Calculated properties

the reaction HCHO* → HCO* + H* on Mo(110) precovered with 1.7 C6H6 per nm², 1.75 nm² cell by harmonic transition-state theory on RPBE//rev-vdW-DF2 (remark: any barrier to entering the layer is left out) => log₁₀ of the reaction probability per gas-surface collision at 300 °C, without blocking by the layer 0.0
splitting of surface-bound HCOOH into surface-bound HCOO and H on the iridium (111) surface already carrying 1.9 ethylcyclopentadienyl ligands per square nanometer, 1.61 nm² cell by harmonic transition-state theory on RPBE//rev-vdW-DF2 (remark: any barrier to entering the layer is left out) => log₁₀ of the reaction probability per gas-surface collision at 300 °C, without blocking by the layer -7.8